DFT-HSE06 run on TaRu3Ge2 [P4/mmm] finished: density of states within about 0.2 eV of the Fermi energy = 0.381 states/eV per atom
DFT-r2SCAN run on Mg2Cd3S4Se [No. 44] (remark: doubtful) finished: direction-averaged hole mass mh (harmonic mean) = 0.534 mₑ
DFT-HSE06 run on SnSi3 [Pmmn], -1.5% biaxial strain in the (010) plane finished: calculated VBM–CBM gap = 0.68 eV
DFT (LDA) run on Ag9Au [No. 123] (remark: doubtful) finished: density of states within about 0.2 eV of the Fermi energy = 0.243 states/eV per atom